Simulation summary

RPBE ΔSCF on r2SCAN+rVV10 geometries gives a C atom (bonded to 2 H, C and Al, and to Ti of the surface) of intact adsorbed AlEt3 on pristine (001) facet of C54-type TiSi2 (adsorption density 0.64 nm⁻²) (remark: its lab check passed, but had no case like this; the thin slab distorts; the surface is metastable, as it has a lower form) a core-level C 1s binding energy (from the Fermi level, calibrated to one measured line) of 284.06 eV.